Calculations on a Ga atom (bonded to 4 O; 3.25 Å from the defect) at an O vacancy holding one H (charge -1; as H on metal; the missing O was bonded to 2 In and 1 Ga; nearest metals Ga at 1.7 Å, In at 1.9 Å, Ga at 3.3 Å, Zn at 3.6 Å and In at 3.7 Å) in low-density amorphous InGaZnO$_4$ (4.75 g/cm³) with DFT-r2SCAN (remark: such values missed their lab check; a learned potential made the glass; it may ionize in a larger cell; metals trap two of the electrons, and in HSE06 such forms are almost never as stable as charge +1; the sign means little, as η is near 1) yield a NQCC C_Q for Ga-71 of 12.4 MHz and a quadrupolar asymmetry parameter η$_Q$ of 0.90.